Fr2Pd3Te4 (space group Fmmm), Cs_Fr defect, sublattice concentration 1/8 by HSE -> computed largest gap near E_F 1.351 eV, computed highest occupied to lowest unoccupied eigenvalue gap 1.351 eV
CaZnSbH (space group P3m1), neutral Sb vacancy, 36-atom cell by HSE -> computed largest gap near E_F 0.895 eV, computed highest occupied to lowest unoccupied eigenvalue gap 0.000 eV
Ag6GeSO8 (space group I41/amd), Te substituting for Ag (5-fold site), 1 in 12 by HSE -> computed largest gap near E_F 0.818 eV, computed highest occupied to lowest unoccupied eigenvalue gap 0.818 eV, net magnetic moment of the simulation cell (spin only) 1 μ_B, maximum site-projected spin moment 0.386 μ_B
InGaSSe (space group C2/m), Al_Ga defect, sublattice concentration 1/6 by HSE06+D3(BJ) -> computed largest gap near E_F 1.884 eV, computed highest occupied to lowest unoccupied eigenvalue gap 1.884 eV